When the gas-phase abstraction Ir(Me-amd)(CO)2 + Cl → Ir(CH3NC(CH2)NCH3)(CO)2 + HCl (Me-amd: N,N'-dimethylacetamidinate) is calculated with ωB97X-D3(BJ), the Hirshfeld charge q(Ir) in the first product is 0.07 e, the interatomic distance R(Cl-H) of the newly created bond in the second product is 1.28 Å, the Mayer bond order of the second product's new chlorine–hydrogen bond is 0.99 and the net charge on Cl in the second product from Hirshfeld population analysis is -0.13 e.